compound	case	functional	remark	Bader charge of Ne [e]	largest displacement of an atom of the glass [Å]	strain energy of the glass [eV]
amorphous SiBCN (hydrogen content 8 at.%, cell composition Si₂₈B₂₄N₅₄C₈H₁₀)	one Ne atom, solute at rest in its lowest-energy site in one amorphous cell, centred 2.47 Å from the nearest atom of the solute-free host, minimum solute–host separation r(Ne–H) = 2.49 Å	r2SCAN+rVV10	the glass is a bond-switching model	-0.02	0.03	0.00